{"formula": "a-HfO₂ with an OH site density of 6.7 sites/nm²", "case": "tetrakis(dimethylamido)hafnium adsorbed on a full inhibitor layer of 1,3-dimethylimidazol-2-ylidene (bound by IMe + H* → C5H9N2*; 0.8 per nm²), supercell area 1.19 nm², p_gas = 10 Pa", "xc": "transition-state theory on HSE06-D3(BJ)//r2SCAN+rVV10", "remark": "not checked against measurements; crowded by its periodic images; one patch of a glass that a learned potential made; with estimated vibrations", "log10 of the equilibrium fractional coverage by the intact molecule, ignoring reactions (250 °C)": -2.0}
{"formula": "hydroxylated m-ZrO₂(-111) with 4.5 bridging OH/nm²", "case": "MoO2Cl2 adsorbed on a full inhibitor layer of acetylacetone (enol) (bound by Hacac + OH* → C5H7O2* + H2O; 3.0 per nm²), less one molecule per cell,, supercell area 1.33 nm², p_gas = 10 Pa", "xc": "transition-state theory on ωB97M-V//r2SCAN+rVV10", "remark": "not checked against measurements; the reference layer relaxed to a lower form; with estimated vibrations", "log10 of the equilibrium fractional coverage by the intact molecule, ignoring reactions (400 °C)": -3.5}
{"formula": "amorphous TiO2 with 4.1 OH per nm²", "case": "methoxo(methyl)bis(methylcyclopentadienyl)hafnium adsorbed, 1.46 nm² cell, gas at 10 Pa", "xc": "transition-state theory on optB88-vdW//r2SCAN+rVV10", "remark": "not checked against measurements; one patch of a glass that a learned potential made", "log10 of the equilibrium fractional coverage by the intact molecule, ignoring reactions (250 °C)": -3.0}
{"formula": "amorphous Si3N4 with 4.3 NH2 and 4.3 NH per nm²", "case": "Mo(CO)6 adsorbed on a full inhibitor layer of trichloro(propyl)silane (bound by Si(nPr)Cl3 + H* → SiC3H7Cl2* + HCl; 2.6 per nm²), 1.16 nm² cell, gas at 10 Pa", "xc": "transition-state theory on rev-vdW-DF2//r2SCAN+rVV10", "remark": "not checked against measurements; one patch of a glass that a learned potential made; the slab has a lower form; with estimated vibrations", "log10 of the equilibrium fractional coverage by the intact molecule, ignoring reactions (250 °C)": -8.3}
{"formula": "clean Cu(111)", "case": "(cyclopentadienyl)tris(dimethylamido)hafnium adsorbed on a full inhibitor layer of butanethiol (bound by BuSH → C4H9S* + ½ H2; 6.1 per nm²), less one molecule per cell,, supercell area 1.48 nm², p_gas = 10 Pa", "xc": "transition-state theory on rev-vdW-DF2//r2SCAN+rVV10", "remark": "not checked against measurements; with estimated vibrations", "log10 of the equilibrium fractional coverage by the intact molecule, ignoring reactions (250 °C)": -10.0}
{"formula": "clean W(110)", "case": "(cyclopentadienyl)tris(dimethylamido)hafnium adsorbed on a full inhibitor layer of bis(dimethylamino)dimethylsilane (bound by SiMe2(NMe2)2 → SiC4H12N* + C2H6N*; 1.3 per nm²), less one molecule per cell,, supercell area 1.48 nm², p_gas = 10 Pa", "xc": "transition-state theory on optB88-vdW//r2SCAN+rVV10", "remark": "not checked against measurements; with estimated vibrations", "log10 of the equilibrium fractional coverage by the intact molecule, ignoring reactions (250 °C)": -2.0}
{"formula": "clean Mo(110)", "case": "MoCl5 adsorbed on a full inhibitor layer of benzenethiol (bound by PhSH → C6H5* + S* + ½ H2; 2.0 per nm²), supercell area 1.54 nm², p_gas = 10 Pa", "xc": "transition-state theory on r2SCAN+rVV10", "remark": "not checked against measurements; with estimated vibrations", "log10 of the equilibrium fractional coverage by the intact molecule, ignoring reactions (400 °C)": 0.0}
{"formula": "bare Ru(0001)", "case": "HfCl4 adsorbed on a full inhibitor layer of 1,3-dimethylimidazol-2-ylidene (bound by IMe → C5H7N2* + ½ H2; 3.8 per nm²), 1.57 nm² cell, gas at 10 Pa", "xc": "transition-state theory on r2SCAN+rVV10", "remark": "not checked against measurements; with estimated vibrations", "log10 of the equilibrium fractional coverage by the intact molecule, ignoring reactions (250 °C)": -8.5}
{"formula": "amorphous SiO2 with 4.1 OH per nm²", "case": "RuO4 adsorbed on a full inhibitor layer of octylphosphonic acid (bound by OctPO3H2 + OH* → PC8H18O3* + H2O; 4.1 per nm²), less one molecule per cell,, 1.45 nm² cell, gas at 10 Pa", "xc": "transition-state theory on r2SCAN+rVV10", "remark": "not checked against measurements; one patch of a glass that a learned potential made; the reference layer relaxed to a lower form; the slab has a lower form; with estimated vibrations", "log10 of the equilibrium fractional coverage by the intact molecule, ignoring reactions (250 °C)": -6.4}
{"formula": "a-Al₂O₃ with an OH site density of 7.2 sites/nm²", "case": "dimethylbis(methylcyclopentadienyl)hafnium adsorbed, supercell area 2.22 nm², p_gas = 10 Pa", "xc": "transition-state theory on HSE06-D3(BJ)//r2SCAN+rVV10", "remark": "not checked against measurements; includes a surface proton's move; one patch of a glass that a learned potential made; the slab has a lower form", "log10 of the equilibrium fractional coverage by the intact molecule, ignoring reactions (250 °C)": -3.2}
{"formula": "bare TiN(100)", "case": "MoCl5 adsorbed on a full inhibitor layer of pyridine (bound by pyridine → C5H4N* + ½ H2; 4.5 per nm²), 1.78 nm² cell, gas at 10 Pa", "xc": "transition-state theory on optB88-vdW//r2SCAN+rVV10", "remark": "not checked against measurements; each molecule is taken to wait as the bound ion; its electronic state is in doubt; the adsorbed precursor is ionized, so this holds only at about one per cell; with estimated vibrations", "log10 of the equilibrium fractional coverage by the intact molecule, ignoring reactions (400 °C)": 0.0}
{"formula": "Si(100)-(2×1):H with one H per dimer atom", "case": "trichloro(cyclopentadienyl)hafnium adsorbed, supercell area 1.18 nm², p_gas = 10 Pa", "xc": "transition-state theory on r2SCAN+rVV10", "remark": "not checked against measurements", "log10 of the equilibrium fractional coverage by the intact molecule, ignoring reactions (250 °C)": -9.9}
{"formula": "Si₀.₅Ge₀.₅(100)-(2×1):H (1 H per dimer atom)", "case": "HfCl4 adsorbed, supercell area 1.22 nm², p_gas = 10 Pa", "xc": "transition-state theory on ωB97M-V//r2SCAN+rVV10", "remark": "not checked against measurements; one random arrangement of the alloy", "log10 of the equilibrium fractional coverage by the intact molecule, ignoring reactions (250 °C)": -7.1}
{"formula": "clean Pt(111)", "case": "MoO2Cl2 adsorbed on a full inhibitor layer of bis(dimethylamino)dimethylsilane (bound by SiMe2(NMe2)2 → SiC6H17N2* + ½ H2; 1.2 per nm²), supercell area 1.67 nm², p_gas = 10 Pa", "xc": "transition-state theory on optB88-vdW//r2SCAN+rVV10", "remark": "not checked against measurements; with estimated vibrations", "log10 of the equilibrium fractional coverage by the intact molecule, ignoring reactions (400 °C)": -3.4}
{"formula": "a-Ta₂O₅ with an OH site density of 4.7 sites/nm²", "case": "HfCl4 adsorbed on a full inhibitor layer of (dimethylamino)trimethylsilane (bound by SiMe3(NMe2) + H* → SiC3H9* + C2H7N; 3.9 per nm²), less one molecule per cell,, supercell area 1.27 nm², p_gas = 10 Pa", "xc": "transition-state theory on HSE06-D3(BJ)//r2SCAN+rVV10", "remark": "not checked against measurements; one patch of a glass that a learned potential made; the slab has a lower form; with estimated vibrations", "log10 of the equilibrium fractional coverage by the intact molecule, ignoring reactions (250 °C)": -3.9}